{"compound": "GaTaO4", "space_group": "P2/c", "system": "on the lattice of InTaO4", "method": "DFT (PBEsol)", "mean distance to the nearest neighbour [Å]": 1.991, "mean distance from the Ga site to its 6 nearest neighbours [Å]": 2.103}
{"compound": "TaNbV4", "space_group": "F-43m, cubic", "system": "same cell size and shape as TaNbCr4", "method": "DFT (PBEsol)", "mean distance to the nearest neighbour [Å]": 2.565, "mean distance from the V site to its 6 nearest neighbours [Å]": 2.425}
{"compound": "Mn2NCl", "space_group": "P3m1, trigonal", "system": "same cell size and shape as Co2NCl", "method": "DFT (PBEsol)", "mean distance to the nearest neighbour [Å]": 1.936, "mean distance from the Mn site to its first shell of neighbours [Å]": 1.806}
{"compound": "NiCu3Al3", "space_group": "Cm", "system": "-2.25% uniaxial strain along [010], other dimensions held", "method": "DFT (PBEsol)", "mean distance to the nearest neighbour [Å]": 2.460, "shortest distance from Ni to its first shell of neighbours [Å]": 2.443, "longest distance from Ni to its first shell of neighbours [Å]": 3.029}
{"compound": "β-NaFeO2-type MgSiN2", "system": "[001]–[010] shear strain: +1.2%", "method": "DFT (PBEsol)", "mean distance to the nearest neighbour [Å]": 1.827, "shortest distance from Mg to its first shell of neighbours [Å]": 2.069, "longest distance from Mg to its first shell of neighbours [Å]": 2.125}
{"compound": "B2 RbBr", "system": "same cell size and shape as CsBr", "method": "DFT (PBEsol)", "mean distance to the nearest neighbour [Å]": 3.672, "mean distance from the Rb site to its 8 nearest neighbours [Å]": 3.672}
{"compound": "In2SeS", "system": "isolated sheet, in-plane strain: +1%, biaxial", "method": "DFT (PBE)", "mean distance to the nearest neighbour [Å]": 2.621, "height between the outermost atoms [Å]": 5.235, "shortest distance from S to its first shell of neighbours [Å]": 2.577, "longest distance from S to its first shell of neighbours [Å]": 2.577}
{"compound": "Ge", "system": "isolated sheet", "method": "DFT (PBEsol)", "mean distance to the nearest neighbour [Å]": 2.333, "height between the outermost atoms [Å]": 0.000, "lattice constant a [Å]": 4.040, "mean distance from the Ge site to its 3 nearest neighbours [Å]": 2.333}
{"compound": "thortveitite (Sc2Si2O7)", "system": "+2% equibiaxial strain in (001), other strain components zero", "method": "DFT (PBE)", "mean distance to the nearest neighbour [Å]": 1.740, "shortest distance from Sc to its first shell of neighbours [Å]": 2.138, "longest distance from Sc to its first shell of neighbours [Å]": 2.256}
{"compound": "InBiS2", "space_group": "P3m1", "system": "on the lattice of AgBiS2", "method": "rev-vdW-DF2", "mean distance to the nearest neighbour [Å]": 2.684, "mean distance from the In site to its 4 nearest neighbours [Å]": 2.691}
{"compound": "HfZr3N4", "space_group": "C2/m", "system": "-3% uniaxial strain along [100], other dimensions held", "method": "DFT (r2SCAN)", "mean distance to the nearest neighbour [Å]": 2.234, "shortest distance from Zr to its first shell of neighbours [Å]": 2.256, "longest distance from Zr to its first shell of neighbours [Å]": 2.297}
{"compound": "In2Te3", "system": "isolated sheet", "method": "DFT (PBEsol)", "mean distance to the nearest neighbour [Å]": 2.796, "height between the outermost atoms [Å]": 5.359, "lattice constant a [Å]": 4.221, "lattice constant b [Å]": 10.93, "mean distance from the In site to its first shell of neighbours [Å]": 3.028}
{"compound": "B20 MnGe", "system": "same cell size and shape as RuGe", "method": "DFT (PBEsol)", "mean distance to the nearest neighbour [Å]": 2.443, "mean distance from the Mn site to its 13 nearest neighbours [Å]": 2.763}
{"compound": "Ce2CuS4", "space_group": "I4/mmm, tetragonal", "system": "same cell size and shape as Gd2CuS4", "method": "DFT (PBEsol)", "mean distance to the nearest neighbour [Å]": 2.470, "mean distance from the Ce site to its 9 nearest neighbours [Å]": 2.994}
{"compound": "Cd3B2Pb3C2", "space_group": "P-6m2, hexagonal", "system": "same cell size and shape as Cd3B2Sn3C2", "method": "DFT (PBE)", "mean distance to the nearest neighbour [Å]": 2.351, "mean distance from the Pb site to its first shell of neighbours [Å]": 2.414}
{"compound": "MnFe2NiB2", "space_group": "Fmm2, orthorhombic", "system": "[100]–[010] shear strain: +3.6%", "method": "DFT (PBEsol)", "mean distance to the nearest neighbour [Å]": 2.109, "shortest distance from Ni to its first shell of neighbours [Å]": 2.105, "longest distance from Ni to its first shell of neighbours [Å]": 2.705}
{"compound": "ZrTaAl2", "space_group": "P3m1, trigonal", "system": "same cell size and shape as TiTaAl2", "method": "DFT (PBE)", "mean distance to the nearest neighbour [Å]": 2.772, "mean distance from the Zr site to its 12 nearest neighbours [Å]": 2.999}
{"compound": "Si3GeSn2", "space_group": "Imm2", "system": "+1.5% biaxial strain in the (001) plane, other dimensions held", "method": "DFT (PBEsol)", "mean distance to the nearest neighbour [Å]": 2.523, "shortest distance from Ge to its first shell of neighbours [Å]": 2.475, "longest distance from Ge to its first shell of neighbours [Å]": 2.631}
{"compound": "Fe4Co5Ni", "space_group": "P4/mmm", "system": "+3% uniaxial strain along [100], other dimensions held", "method": "DFT (r2SCAN)", "mean distance to the nearest neighbour [Å]": 2.456, "shortest distance from Co to its first shell of neighbours [Å]": 2.439, "longest distance from Co to its first shell of neighbours [Å]": 2.913}
{"compound": "TiPt3S4Se4", "space_group": "P2/m, monoclinic", "system": "same cell size and shape as ZrPt3S4Se4", "method": "rVV10", "mean distance to the nearest neighbour [Å]": 2.511, "mean distance from the Ti site to its 6 nearest neighbours [Å]": 2.604}
{"compound": "K4NaCl5", "space_group": "C2/m", "system": "+2% biaxial strain in the (001) plane, other dimensions held", "method": "DFT (PBE)", "mean distance to the nearest neighbour [Å]": 3.073, "shortest distance from K to its first shell of neighbours [Å]": 3.121, "longest distance from K to its first shell of neighbours [Å]": 3.256}
{"compound": "PtH4", "space_group": "I41md, tetragonal", "system": "+2% equibiaxial strain in (001), other strain components zero", "method": "DFT (PBEsol)", "mean distance to the nearest neighbour [Å]": 1.615, "shortest distance from Pt to its first shell of neighbours [Å]": 1.562, "longest distance from Pt to its first shell of neighbours [Å]": 1.845}
{"compound": "Y2ScAlO6", "space_group": "P4/mmm", "system": "on the lattice of Bi2ScAlO6", "method": "DFT (PBE)", "mean distance to the nearest neighbour [Å]": 2.078, "mean distance from the Y site to its 12 nearest neighbours [Å]": 2.784}
{"compound": "rutile TiO2", "system": "same cell size and shape as MoO2", "method": "DFT (PBEsol)", "mean distance to the nearest neighbour [Å]": 2.000, "mean distance from the Ti site to its 6 nearest neighbours [Å]": 2.015}